First-principles data

According to r2SCAN+SOC, La7Pt2Te2 (lanthanum platinum telluride) (Imm2) has a density of states within about 0.4 eV of the Fermi level of 1.012 states/eV per atom. At the MS0 level, a Co_Ru center in RuTlF6 (ruthenium thallium fluoride) (R-3) (1 in 4) shows a theoretical widest gap near the Fermi level of 0.973 eV and a theoretical gap between filled and empty levels of 0.000 eV. According to hybrid DFT (HSE06), SrAgCrSe3 (strontium silver chromium selenide) (P2_1/m) has a theoretical widest gap near the Fermi level of 0.897 eV, a theoretical gap between filled and empty levels of 0.897 eV and a largest spin moment on one atom of 3.209 μB. According to BEEF-vdW, Si substituting for As (site 1 of 4) in In5GaAs4Sb2 (P3m1) (1 in 12) (remark: doubtful: it includes the strain energy of another functional's geometry) has a substitution energy of 1.34 eV. According to DFT (r2SCAN), Te substituting for Nb in Ca2Nb2O7 (Fd-3m) (1 in 8) has a lattice constant a of 10.45 Å, a mean distance from the doped site to its 6 nearest neighbours of 2.016 Å and a change in volume per atom of 0.446 %. At the r2SCAN+SOC level, Sc2Ir6B (scandium iridium boride) (Fm-3m) (remark: doubtful) shows a density of states within about 0.4 eV of the Fermi level of 0.480 states/eV per atom. According to DFT (r2SCAN), a Cs2TeCl4I2(101) slab (I4/mmm) (12.5 Å film) has an electron affinity of 3.75 eV. At the DFT (r2SCAN) level, a neutral V_Ta center (11-fold site) in intermetallic Ta6Ga5 (P6_3/mmc) (44-atom cell) shows a density of states within about 0.4 eV of the Fermi level of 0.434 states/eV per atom. According to DFT (r2SCAN), a Pt_In center in wolframite indium orthoniobate (1 in 8) (remark: doubtful) has a theoretical widest gap near the Fermi level of 1.349 eV. According to DFT-PBEsol, a Pb_Bi center in Cs2InBiI6 (cesium indium bismuth iodide) (R-3) (1 in 4) has a theoretical widest gap near the Fermi level of 0.325 eV and a theoretical gap between filled and empty levels of 0.000 eV. According to DFT (r2SCAN), a B_N center in MoHf4C3N2 (R-3m) (1 in 6) has a lattice constant a of 3.230 Å, a lattice constant c of 39.24 Å, a mean distance from the doped site to its 6 nearest neighbours of 2.319 Å and a change in volume per atom of 1.070 %. According to N12, a thallium hexafluorogermanate(11-20) slab (P-3m1) (11.6 Å film) has an ionization energy of 7.64 eV.